crystal; space group; theory; heat of formation [eV per atom]
Fe4STe3; Amm2; DFT (LDA); -0.10